Simulation summary

r2SCAN gives Ti₆AlSnC₂ in Fm-3m a density of 5.128 g/cm3, an average nearest-neighbor distance of 2.273 Å, a lattice parameter a of 8.396 Å, an average nearest-neighbor distance around Al (CN = 12) of 2.968 Å and an average nearest-neighbor distance around Sn (CN = 12) of 2.968 Å.
OFR2 predicts that a neutral vacancy on the Hf sublattice (site 2 of 2) in Hf₂ZrN₂ in R3m (35-atom host supercell, chemical potentials taken from the elemental phases) (remark: doubtful: it includes the strain energy of another functional's geometry) has an energy of formation of 3.30 eV.
r2SCAN gives a (001)-oriented surface of Mg₂Rh in Cmcm (thickness t = 13.4 Å) a vacuum work function of 3.53 eV.
r2SCAN gives CaCu2Zn2 in I4/mmm a density of states within about 0.4 eV of the Fermi energy of 0.440 states/eV per atom.
HSE06 predicts that a (110)-oriented surface of Hf₂TaRu in P4/mmm (thickness t = 9.1 Å) has a density of states within about 0.2 eV of the Fermi energy of 0.658 states/eV per atom.
LDA gives As on the S site in SiSSe in C2/m (10% As-doped) a net magnetic moment of the simulation cell (spin only) of 1 μB and a largest atomic spin magnetic moment of 0.732 μB.
LDA predicts that Al₄N₂PAs in P3m1 has a density of states within about 0.4 eV of the Fermi energy of 0.050 states/eV per atom.
HSE06 gives a (110)-oriented surface of MgInSnBi in P4mm (thickness t = 12.2 Å) a density of states within about 0.2 eV of the Fermi energy of 0.396 states/eV per atom.
r²SCAN+D3(BJ) gives a (110)-oriented surface of Hf₄TiN₅ in I4/m (thickness t = 5.0 Å) a density of states within about 0.2 eV of the Fermi energy of 0.435 states/eV per atom.
rMS-RPBEl gives a neutral Na vacancy (site 1 of 2) in Na2MnSnSe4 in P-4 (32-atom cell, from the pure elements) (remark: doubtful: it includes the strain energy of another functional's geometry) an energy of formation of 2.29 eV.
HSE12 predicts that a (100)-oriented surface of AgGa₂AsSe₂ in I-4m2 (thickness t = 4.0 Å) has a computed smallest valence-to-conduction band gap at the same k-point of 1.228 eV.
HSE12s gives Ti substituting for Ta (site 1 of 2) in Ta4AlB10 in P6/mmm (25% Ti) a density of states within about 0.4 eV of the Fermi energy of 0.174 states/eV per atom.
HSE06 predicts that rutile MoO2 in P42/mnm has a density of states within about 0.2 eV of the Fermi energy of 0.081 states/eV per atom, a DOS spin polarization near EF of 100 % and a largest atomic spin magnetic moment of 1.378 μB.
PBEsol predicts that Mn₂Fe₄GeGa in Amm2 has a density of states within about 0.4 eV of the Fermi energy of 0.931 states/eV per atom, a DOS spin polarization near EF of 3.17 %, a largest atomic spin magnetic moment of 1.894 μB and a mixing energy relative to Mn₆GeGa and Fe₆GeGa in the Amm2 structure of -7.223 meV/atom.
PBEsol predicts that HfTaSi in Ima2 has a density of states within about 0.4 eV of the Fermi energy of 0.509 states/eV per atom, a GH of 125.1 GPa, a Hill-averaged Young's modulus of 306.2 GPa, a Poisson's ratio (Voigt–Reuss–Hill average) of 0.224, a polycrystalline longitudinal sound velocity of 5.256 km s⁻¹ and an aggregate shear-wave velocity VS of 3.136 km s⁻¹.
PBEsol predicts that Sr on the Sc site in AlB2-type ScB₂ (12.5% Sr-doped) has a density of states within about 0.4 eV of the Fermi energy of 0.314 states/eV per atom.